formula, system, functional, remark, result
reaction Al(iPr-amd)(C2H5)2* → Al(iPr-amd)(C2H5)* + C2H5* on Al-terminated NiAl(100), "iPr-amd: N,N'-diisopropylacetamidinate", r2SCAN+rVV10//rev-vdW-DF2, the same calculation in rev-vdW-DF2 missed its lab check, apparent activation energy relative to the gas-phase reactant -2.08 eV
reaction Ni(tmeda)Cl2* → NiCl2* + tmeda* on Ni/Si-terminated NiSi(111) precovered with 5.2 Cl per nm², "1.54 nm² cell, tmeda: tetramethylethylenediamine", optB88-vdW//rev-vdW-DF2, "the same calculation in rev-vdW-DF2 missed its lab check on clean surfaces' barriers; the layer rearranges into a higher form than its reference, and a lower one may exist; the search may have missed a lower arrangement of the layer; the path may rise further; any barrier to entering the layer is left out; only an estimate, as no saddle converged", apparent activation energy relative to the gas-phase reactant -1.24 eV
reaction MoH2Cp2* → MoH2(Cp)* + (Cp)* on Si-terminated tetragonal MoSi2(112) precovered with 3.6 N(CH3)2 per nm², 1.65 nm² of surface per periodic cell, RPBE//rev-vdW-DF2, a lower path may have been missed; DFT didn't follow the whole path, apparent activation energy relative to the gas-phase reactant 3.96 eV
the reaction HI* → H* + I* on Mo(110) precovered with 2.3 (Cp) per nm², 1.75 nm² cell, RPBE//rev-vdW-DF2, any barrier to entering the layer is left out; the saddle is mainly another motion than the bond's breaking, apparent activation energy relative to the gas-phase reactant 0.09 eV
reaction Rh(EtCp)(chd)* → Rh(cyclo[CH2CHCHCHCHCH])(EtCp)* + H* on Rh(111) precovered with 10.2 H per nm², "1.57 nm² cell, chd: 1,3-cyclohexadiene", r2SCAN+rVV10//rev-vdW-DF2, the same calculation in rev-vdW-DF2 missed its lab check on clean surfaces' barriers; any barrier to entering the layer is left out; the slab's lower magnetic state isn't used, apparent activation energy relative to the gas-phase reactant -0.94 eV
surface reaction SiHCl3_ad → SiHCl2_ad + Cl_ad on Si-terminated NbSi2(10-12) in the presence of 16.9 coadsorbed Nb per nm², 1.53 nm² of surface per periodic cell, rev-vdW-DF2, "this method missed its lab check on clean surfaces' barriers; the surface itself rearranges; counts from the reactant's rearranged layer; the layer is metastable; the path may rise further; only an estimate, as no saddle converged; a reactant or product has no intact minimum", apparent activation energy relative to the gas-phase reactant -0.73 eV
the reaction Ir(C2H4)2(acac)* → Ir(CH3C(O)CC(CH3)O)(C2H4)2* + H* on Ir(211) precovered with 2.2 Si per nm², "1.82 nm² cell, acac: acetylacetonate", RPBE//rev-vdW-DF2, -, apparent activation energy relative to the gas-phase reactant 0.16 eV
SiH4* scission to SiH3* + H* on Si-terminated CoSi2 (111) precovered by 4.0 C5H5 (Cp) nm⁻², 1.49 nm² of surface per periodic cell, RPBE//rev-vdW-DF2, "the layer has a lower arrangement that the search missed; the barrier may be too high, as the path starts above the reactants' lowest state; the saddle has no imaginary mode on a rigid slab; the layer rearranges into a higher form than its reference, and a lower one may exist; DFT didn't follow the whole path", apparent activation energy relative to the gas-phase reactant 1.38 eV
surface reaction MoOCl4_ad → MoCl4_ad + O_ad on Si-terminated Mo3Si(110) in the presence of 7.4 coadsorbed Cl per nm², 1.35 nm² of surface per periodic cell, r2SCAN+rVV10//rev-vdW-DF2, "the same calculation in rev-vdW-DF2 missed its lab check on clean surfaces' barriers; the layer rearranges into a higher form than its reference, and a lower one may exist; any barrier to entering the layer is left out", apparent activation energy relative to the gas-phase reactant -0.10 eV
bond cleavage in IrCl(CO)3* yielding Ir(CO)3* and Cl* on the Al/Ir-terminated (110) facet of IrAl decorated with Ir adatoms at 15.6 nm⁻², 1.02 nm² of surface per periodic cell, rev-vdW-DF2, this method missed its lab check on clean surfaces' barriers, apparent activation energy relative to the gas-phase reactant -3.95 eV
the reaction CH3OH* → CH2OH* + H* on Ru(10-15) precovered with 5.9 C2H5 per nm², 1.35 nm² cell, RPBE//rev-vdW-DF2, "the layer has a lower arrangement that the search missed; the barrier may be too high, as the path starts above the reactants' lowest state; the layer rearranges into a higher form than its reference, and a lower one may exist; the search may have missed a lower arrangement of the layer", "apparent activation energy relative to the gas-phase reactant 2.15 eV; transition-state energy relative to that on the clean surface, both referenced to the gas phase 1.92 eV"
the reaction Ru(acac)2(CO)2* → Ru(acac)(CO)2* + acac* on Al-terminated RuAl(100) precovered with 11.2 H per nm², "1.61 nm² cell, acac: acetylacetonate", r2SCAN+rVV10//rev-vdW-DF2, the same calculation in rev-vdW-DF2 missed its lab check on clean surfaces' barriers; any barrier to entering the layer is left out; the saddle is mainly another motion than the bond's breaking, apparent activation energy relative to the gas-phase reactant -4.78 eV